Calculated properties

Task: estimate the vdW-DF-cx result for rock-salt BaO (Fm-3m, #225).
Answer: ω_TO(Γ) 101 cm-1
Measurements on it find a zone-centre TO phonon of 155 cm⁻¹ (rocksalt).

Task: estimate the DFT (r2SCAN) result for sulvanite VCu3S4 (P-43m, #215) (remark: the highest polar mode's).
Answer: ω_TO(Γ) 452 cm-1

Task: estimate the r2SCAN+rVV10 result for cubic BAs (F-43m, #216).
Answer: ω_TO(Γ) 701 cm-1
When it is measured, the zone-centre TO phonon is 695 cm⁻¹ (zinc blende, Raman scattering).

Q: What does revPBE+D3 give for anatase TiO2 (remark: the highest polar mode's)?
A: The ω_TO(Γ) is 421 cm-1.

Q: What does rVV10 give for c-BN?
A: The ω_TO(Γ) is 1001 cm-1.
As measured, it has a zone-centre TO phonon of 1065 cm⁻¹ (zincblende, polycrystal, polished compact, damped oscillator fit, infrared reflectivity).

Task: estimate the AM05 result for rock-salt SrO (Fm-3m, #225).
Answer: ω_TO(Γ) 194 cm-1
In experiments on SrO (Fm-3m), the zone-centre TO phonon is 227 cm⁻¹.

Q: What does RPBE give for rutile ZnF2 (remark: the highest polar mode's)?
A: The ω_TO(Γ) is 317 cm-1.

Task: estimate the BEEF-vdW result for NaCl-type YbTe.
Answer: ω_TO(Γ) 98.2 cm-1
As measured, it has a zone-centre TO phonon of 98 cm⁻¹ (IR).

Task: estimate the revPBE result for rock-salt SnTe (Fm-3m, #225) (remark: negative for an imaginary frequency, so the structure is unstable in this method).
Answer: ω_TO(Γ) -55.2 cm-1
Experimentally, it has a zone-centre TO phonon of 3.2 meV, or 25.8 cm⁻¹ (rock salt, 4 K).

Task: estimate the PET-MAD, harmonic, on a structure that the potential relaxed and DFT didn't result for ZB InP.
Answer: ω_TO(Γ) 292 cm-1
Experimentally, it has a zone-centre TO phonon of 308 cm⁻¹ (single crystal, 298 K, Raman scattering).

Q: What does BEEF-vdW give for cubic TaKO3 (remark: the highest polar mode's)?
A: The ω_TO(Γ) is 496 cm-1.

Task: estimate the OFR2 result for β-PbF2.
Answer: ω_TO(Γ) 110 cm-1
Measurements on it find a zone-centre TO phonon of 102 cm⁻¹ (fluorite, 298 K).